Computed values

titanium(III) nitride (Fm-3m, cubic), freestanding (110) thin film (t = 0.75 nm), d = 5 ML, current parallel to [001], T = 300 K by PBEsol on rescaled r2SCAN geometries (remark: not checked against measurements) -> ballistic conductance per width (Fermi level shifted by -0.2 eV) 8.52 G₀/nm, ballistic conductance per width (Fermi level shifted by -0.1 eV) 8.08 G₀/nm, ballistic conductance per width (Fermi level shifted by +0.1 eV) 8.85 G₀/nm, ballistic conductance per width (Fermi level shifted by +0.2 eV) 10.5 G₀/nm
gas-phase dissociative electron attachment e⁻ + WO2(OiPr)2 → WO(OiPr)2⁻ + O by r2SCAN-D4//ωB97X-D3(BJ) (remark: not checked against measurements) -> thermochemical threshold energy at 0 K 6.87 eV
underdense amorphous InGaZnO4 of density 5.53 g/cm³, O atom (bonded to 1 In and 2 Ga; 2.67 Å from the defect) at an O vacancy holding one H (charge -1; as H on metal; the missing O was bonded to 2 In, 1 Ga and 1 Zn; nearest metals Zn at 1.6 Å, In at 2.0 Å, In at 2.7 Å, Ga at 3.3 Å and Zn at 3.4 Å) by DFT (r2SCAN) (remark: not checked against measurements; a learned potential made the glass; metals trap two of the electrons, and in HSE06 such forms are almost never as stable as charge +1; includes a lasting rearrangement of the glass; without the cell's charged background, about 0.2 eV higher per unit of positive charge; with the core hole its sign may differ) -> initial-state O 1s binding-energy shift (relative to its element's mean in the defect-free film) 0.26 eV, initial-state O 1s binding-energy shift (relative to the same atom without the defect) -0.12 eV
vacant O site near the amorphous HfO2/monolayer WSe2 interface, d = 1.5 Å from interface 2 into a-HfO2, local coordination 3 × Hf by TASK (remark: one site in one model; one charge is only metastable; the same calculation in HSE06 missed its lab check) -> transition level above valence band of monolayer WSe2 (+1/0) 1.89 eV
densified glassy SiO2, one triplet O2 molecule, energetically preferred site in one glass model, centered 2.47 Å from the nearest atom of the unperturbed network, closest approach O–O at 2.65 Å, guest at rest by r2SCAN+rVV10 (remark: the glass is a bond-switching model; the search can miss sites where the gas takes an electron or reacts) -> harmonic wavenumber of the guest with the glass held still (highest mode) 1630 cm-1, harmonic wavenumber of the guest with the glass held still (2nd highest mode) 220 cm-1, harmonic wavenumber of the guest with the glass held still (3rd highest mode) 190 cm-1, harmonic wavenumber of the guest with the glass held still (4th highest mode) 140 cm-1, harmonic wavenumber of the guest with the glass held still (5th highest mode) 90 cm-1, harmonic wavenumber of the guest with the glass held still (6th highest mode) 50 cm-1
In2O3 (Ia-3) with Si on 6.25% of the In sites (1.9×10²¹ cm⁻³), periodic array of neutral dopants, site beside 6 O, at the undoped r2SCAN lattice, site symmetry -3, no spin-orbit coupling by HSE06 on r2SCAN geometries (remark: this method missed its lab check; another form is close in energy, and other methods may prefer it) -> theoretical change in the band gap on doping (between the host-like band edges) -0.294 eV
Ta at the coincidence interface of Cu(111) with Ta-terminated WC-type TaN(0001), one solute per 0.66 nm² of interface, lattice-matched at 4:3 surface cells with a 30° twist, mismatch strain of -0.6% and -0.6% taken up by TaN by RPBE (remark: not checked against measurements; an idealized interface, with no sites tried inside the TaN) -> segregation energy from a substitutional site in bulk Cu (negative if bound) (most stable site) -0.70 eV
the gas-phase protolysis MoOCl4 + HN(CH3)2 → MoO(N(CH3)2)Cl3 + HCl by transition-state theory with Eckart tunneling on ωB97M-V//ωB97X-D3(BJ) (remark: this method missed its lab check on rates) -> log10 of the rate constant in cm³ molecule⁻¹ s⁻¹ (100 °C, high-pressure limit) -18.5, log10 of the rate constant in cm³ molecule⁻¹ s⁻¹ (200 °C, high-pressure limit) -17.7, log10 of the rate constant in cm³ molecule⁻¹ s⁻¹ (300 °C, high-pressure limit) -17.1, log10 of the rate constant in cm³ molecule⁻¹ s⁻¹ (400 °C, high-pressure limit) -16.7
wurtzite gallium mononitride (P63mc, hexagonal), aluminum–nitrogen defect pair (Al_Ga–N_i), charge +1, spin 1, about Cs symmetry, nucleus: Ga with 4 N at 1.90 to 1.96 Å, 1.96 Å from the atom with the most spin, mean of 2 alike by DD-PBE0 on HSE06 geometries (remark: the isotropic part lacks core polarization) -> isotropic ⁶⁹Ga hyperfine coupling a 42.0 MHz, axial ⁶⁹Ga hyperfine coupling b (A∥ = a + 2b) 11.2 MHz
elemental tantalum (Im-3m, cubic), [1-11] step on the (110) surface, no reconstruction, monolayer-high, from the (6 5 -1) vicinal surface with 14.7 Å wide terraces by LDA on rescaled PBEsol geometries (remark: the same calculation in r2SCAN+rVV10 missed its lab check) -> step formation energy per period 518 meV, step formation energy per length 183.4 meV/Å
gas-phase dissociative electron attachment e⁻ + BCl2(Me-amd) → BCl2⁻ + Me-amd, Me-amd: N,N'-dimethylacetamidinato by PBE0-D3(BJ)//ωB97X-D3(BJ) (remark: not checked against measurements) -> thermochemical threshold energy at 0 K 4.08 eV
reaction IrCl(PF3)2(g) + e⁻ → IrCl(PF3)(g) + PF3⁺(g) + 2e⁻ by PBE0-D3(BJ)//ωB97X-D3(BJ) (remark: not checked against measurements; includes a large, rough spin-orbit shift) -> thermochemical threshold energy at 0 K 13.80 eV
amorphous HfO2 with 6.7 OH per nm², inhibitor layer of (diethylamino)trimethylsilane (bound by SiMe3(NEt2) + H* → SiC3H9* + C4H11N), 1.19 nm² cell by r2SCAN+rVV10 (remark: this method missed its lab check on layers' densities and losses; one patch of a glass that a learned potential made) -> saturation coverage (until sites run out or further molecules gain over 0.5 eV less than the first) 2.5 molecules per nm²
Pt(111) with 0.9 Br/nm² on the terrace, etch step *Pt + *Br → PtBr(g) (the Pt is an adatom, and takes Br from the terrace), 1.07 nm² slab cell by rev-vdW-DF2//r2SCAN+rVV10 (remark: not checked against measurements; another form of the site takes a further ligand with no barrier; its electronic state is in doubt; the saddle may be that of another motion) -> activation barrier 0.20 eV, reverse barrier (from the adsorbed products) 0.60 eV
monoclinic (P21/c) ZrO2 with Y on 6.25% and Gd on 6.25% of cation sites and compensating vacancies on 3.12% of O sites, unstressed, disorder represented by a single Zr28Y2Gd2O62 quasirandom cell by DFT (LDA) (remark: not checked against measurements) -> shortest edge of the pseudocubic cell 5.135 Å, middle edge of the pseudocubic cell 5.193 Å, longest edge of the pseudocubic cell 5.276 Å
splitting of a C6 chain into CCCC and C2 (all adsorbed) on the (211) face of rhodium, chain-C6: a chain of bare carbon atoms by rev-vdW-DF2 (remark: this method missed its lab check) -> activation barrier from the adsorbed reactant 0.94 eV
rutile TiO2 with 2 Y for Ti and 1 O vacancy in 8 formula units, lowest arrangement found, (101) film clamped to the lattice of SnO2, space group P1, the ideal rutile cell's axes by PBEsol on r2SCAN+rVV10 geometries (remark: not checked against measurements) -> mean Born effective charge of O along a -2.60 e, mean Born effective charge of O along b -2.60 e, mean Born effective charge of O along c -3.00 e
the aqueous conversion of [Cu(C5H7O2)(H2O)] (distorted T-shaped, singlet, ligand bound by 2 carbonyl O) to [Cu(C5H7O2)(H2O)2] (tetrahedral, singlet, ligand bound by 2 carbonyl O), balanced by liquid water; ligand, in any protonation state: acetylacetonate by LC-ωPBE-D3(BJ)/SMD//B3LYP-D4 with no outer waters (remark: not checked against measurements) -> standard Gibbs energy change at 25 °C 16.1 kJ/mol
gaseous SiF(NHMe), name: fluoro(methylamido)silicon by ωB97M-V//ωB97X-D3(BJ) -> change in the cation's energy on relaxing from the neutral's geometry -0.44 eV
fluorinated In2O3(111) surface of the bixbyite phase at a F coverage of 3.4 nm⁻², reaction In* + 3 F* + 2 HNMe2(g) → In vacancy + InF(NMe2)2(g) + 2 HF(g) at a top In atom (originally bonded to 3 O and 3 F), 1.78 nm² slab cell by r2SCAN+rVV10 (remark: this method missed its lab check on which materials etch) -> overall reaction energy per atom removed 7.61 eV
Hf(NH)Br2(ads) → HfNBr2(ads) + H(ads) on HfN(100) with mixed Hf/N termination by RPBE//rev-vdW-DF2 (remark: the program warned about an electronic state; the barrier may be too low, as DFT didn't follow the whole path) -> activation barrier from the adsorbed reactant 1.03 eV
graphene-supported Mg_6 cluster, non-reacted adsorption configuration by DFT (PBEsol) (remark: the same calculation in r2SCAN+rVV10 missed its lab check; a larger cell may hold a lower, longer shape; the flat form may be barely stable, or a saddle) -> energy of the heaped or upright form less the flat-lying form -0.51 eV
gas-phase reaction TeH(NEt2) → Te + HNEt2 by PBE0-D3(BJ) -> magnitude of the transition state's imaginary frequency 1437 cm-1, Te-H distance in the transition state (breaking bond) 1.741 Å, Te-N distance in the transition state (breaking bond) 2.171 Å, N-H distance in the transition state (forming bond) 1.542 Å
the gas-phase reaction SiMe3(OH) → SiMe3 + OH by ωB97M(2)//PBE0-D3(BJ) (remark: not checked against measurements) -> bond dissociation enthalpy at 298 K 549.1 kJ/mol